DFT results

Q: What does r2SCAN+rVV10 give for the reaction P-O + H2O → P-OH + H-O of one molecule with one P-O bond in P-doped silica glass (PSG, atomic P/Si = 1/8, Si32P4O74 supercell) (at one typical 1.59 Å bond of the attacked PO4 unit, leaving O shared by 2 P with a bond angle of 133°, product-state values) (remark: the glass is a bond-switching model)?
A: The atoms-in-molecules (AIM) charge on the P undergoing attack is 3.77 e, the q_Bader(leaving O) is -1.43 e, the QTAIM charge of the molecule's O atom is -1.42 e and the Bader charge on the transferred H atom is 0.68 e.

Q: What does r2SCAN+rVV10 give for the reaction P=O + HF → P(F)-OH of one molecule with one P=O bond in BPSG oxide with atomic ratios B/Si = 3/14 and P/Si = 2/14 (simulation cell Si28B6P4O75) (at one 1.45 Å bond picked as typical, with the attacked P bonded to O at 1.45, O at 1.54, O at 1.57 and O at 1.60 Å, and the double bond's O to 1 P, at the transition state) (remark: the glass is a bond-switching model; other bonds change too; the highest of 2 saddles)?
A: The atoms-in-molecules (AIM) charge on the P undergoing attack is 3.79 e, the Bader charge of the double-bond O is -1.44 e, the QTAIM charge of the molecule's F atom is -0.80 e and the Bader charge on the transferred H atom is 0.69 e.